O9Pb3Ti2Zr [Pmm2, no. 25], +1.5% strain applied along the [100] axis by DFT-PBEsol (remark: doubtful) -> CBM effective mass 1.04 m_e
GeSe, 2D sheet, +1% in-plane biaxial strain by DFT (r2SCAN) (remark: doubtful) -> electron affinity 3.3 eV
elpasolite Cs2NaYF6 [Fm-3m] by DFT-PBE -> ν (Hill average) 0.276, speed of sound (longitudinal, polycrystalline) 3.534 km/s, shear sound speed (polycrystalline) 1.965 km/s, Debye temperature from elastic constants 242.4 K
NbTi2S6 [P-3m1], at 3 GPa by r²SCAN+rVV10 -> density of states within about 0.2 eV of the Fermi energy 0.321 states/eV per atom
Al8Cu3Ru [C2, no. 5] by DFT-PBEsol -> density of states within about 0.4 eV of the Fermi energy 0.392 states/eV per atom
PbSr [Cmcm, no. 63] by WC -> density of states within about 0.2 eV of the Fermi energy 0.438 states/eV per atom, average band velocity magnitude at EF 4.506 10⁵ m/s
ordered Si0.1Ge0.9 [R3m, no. 160] by DFT-PBEsol -> volume 23 Å³ per atom
SnO2 [P42/nmc], at 2 GPa by rigid-ion Morse (force field) -> lowest zone-centre optic mode frequency (negative when imaginary) 40.06 1/cm
Ga2Se3 [P6_122, no. 178] by vdW-DF-cx -> computed Eg (direct) 1.188 eV [experiment: Ga2Se3 (α, sphalerite, F-43m): smallest direct gap = 2.1 eV]
Bi2Cd2O7 [Fd-3m, no. 227] by DFT (LDA) (remark: doubtful: it includes the strain energy of another functional's geometry) -> formation energy from the elements -1.2 eV/atom
Co2Mn3SbO8 [R-3m] by PBE+U -> lattice parameter along the a axis 6.128 Å, unit-cell edge length c 15.57 Å
ordered MoS0.5Se1.5 [P-3m1, no. 164] by r²SCAN+rVV10 (remark: doubtful: it includes the strain energy of another functional's geometry) -> formation energy from the elements -0.8 eV/atom
RbNa5S6 [Amm2] by DFT (LDA) -> formation energy from the elements -0.9 eV/atom
MoPbS4 [Cmmm, no. 65] by PBEsol+SOC -> density of states within about 0.2 eV of the Fermi energy 0.520 states/eV per atom
CdHgS4Zn2 [P3m1, no. 156], P3m1-type order, 10% pairs of dissimilar atoms by DFT-PBEsol -> formation energy from the elements -0.6 eV/atom
As3CsHgO6 [R3, no. 146] by DFT (LDA) -> directionally averaged hole effective mass (harmonic mean) 0.938 m_e
WReS2Se2 [P-3m1] by rSCAN (remark: doubtful: it includes the strain energy of another functional's geometry) -> formation energy from the elements -0.5 eV/atom
Sc2SbFeO6 [Cm] by DFT-PBE (remark: doubtful: it includes the strain energy of another functional's geometry) -> formation energy from the elements -2.3 eV/atom
ordered GaSe0.5S0.5, 2D sheet by HSE06@PBE -> computed electronic band gap 3.2 eV
GaIn3P3Sb [R3m, no. 160], (0001)-plane biaxial strain: -0.5% by DFT (LDA) (remark: without LO-TO splitting) -> top zone-centre optical mode 317 1/cm
Ruddlesden–Popper Li2Nb2O7Sr [Cmcm, no. 63], +1.5% biaxial (001) strain at constant perpendicular cell length by DFT-PBE -> strain-induced change in total energy 4.178 meV atom⁻¹, ⟨σ∥⟩ (tension positive) 3.798 GPa
HfMoN2 [P-6m2, no. 187] by MACE-MPA-0 (machine-learned potential) (remark: doubtful: it relaxed to a cell whose proportions differ from the given one's by over 8%) -> G_VRH 84.16 GPa, modulus of elasticity (Hill average) 222.6 GPa, elastic constant C11 389.6 GPa, elastic constant C12 209.1 GPa, elastic constant C13 148.1 GPa, elastic constant C33 215.2 GPa
HfSi4Ta3 [Pmm2, no. 25], at 10 gigapascals by DFT-PBE -> volume 16 Å³ per atom
PdAs [Cmc21], on the lattice of NiAs by DFT-PBEsol -> mean nearest-neighbor separation 2.307 Å, average distance from the Pd site to its 8 nearest neighbors 2.498 Å